Calculated properties

orthorhombic Al2GeO5(001) slab (Cmcm), slab thickness = 9.4 Å by WC -> ionization energy 8.13 eV
tetragonal Mg5AgSn4(110) slab (P4/mmm), slab thickness = 4.7 Å by DFT-HSE06 (remark: doubtful) -> density of states within about 0.2 eV of the Fermi level 0.234 states/eV per atom